DFT results

hydrogenated amorphous silicon carbonitride (SiCN:H) with 21% H (modelled as Si46N32C26H28), one NH3 molecule, at one cell's lowest site, centred 0.46 Å from the nearest atom of the undisturbed glass, closest contact H to N 1.43 Å / r2SCAN+rVV10 (remark: not checked against measurements; the glass is a bond-switching model; bonds of the glass change; for the intact gas, which may also react with the glass; counted from a lower form of the glass) / solution energy E_sol (gas-phase reference, negative = bound) -0.88 eV / E_sol(with ZPE) − E_sol(without ZPE) 0.10 eV
tungsten carbide (WC) in P-6m2, Ni substitutional on W (Ni_W), rich limits set by the pure elements or spontaneous vacancies, ignoring other compounds / optB86b-vdW on r2SCAN geometries (remark: not checked against measurements) / dissolution energy of Ni from bulk Ni (W-rich) 3.41 eV / dissolution energy of Ni from bulk Ni (C-rich) 2.92 eV
interstitial Na atom in organosilicate glass (SiCOH) with one methyl per three Si atoms, charge 0, mean over cells' lowest sites / HSE06 on r2SCAN geometries (remark: not checked against measurements; the glass is a bond-switching model) / E_sol vs. isolated Na atom -0.01 eV
Al atom inserted into amorphous Cu50Zr50, relaxed from the largest voids, mean over sites / PBEsol on r2SCAN geometries (remark: not checked against measurements; a learned potential made the glass) / formation energy with μ_Al = E(bulk Al) -0.19 eV
niobium nitride (NbN) in P-6m2, interstitial H atom (H_i), most stable site, H next to 3 Nb and 6 N, H taken from H2 gas / RPBE on rescaled r2SCAN geometries (remark: not checked against measurements) / E_sol (no ZPE) 0.84 eV / solution energy E_sol with r²SCAN ZPE 1.00 eV
titanium nitride (Ti2N) in P42/mnm, fluorine trapped by the titanium vacancy, F next to 5 Ti and 2 N, including the vacancy's formation, F taken from HF with release of H2, removed Ti referred to the pure element / PBEsol on rescaled r2SCAN geometries (remark: not checked against measurements) / E_sol (no ZPE) 3.00 eV / solution energy E_sol with r²SCAN ZPE 2.94 eV
titanium nitride (TiN) in Fm-3m, interstitial Ar atom (Ar_i), most stable site, Ar taken from Ar gas / RPBE on rescaled r2SCAN geometries (remark: not checked against measurements; the small cell strains the interstitial, raising its energy) / E_sol (no ZPE) 14.23 eV / solution energy E_sol with r²SCAN ZPE 14.29 eV
additional Cd atom in F-doped silica glass (SiOF) with 7% F, charge 0, mean over cells' lowest sites / HSE06 on r2SCAN geometries (remark: not checked against measurements; the glass is a bond-switching model) / E_sol vs. isolated Cd atom 0.24 eV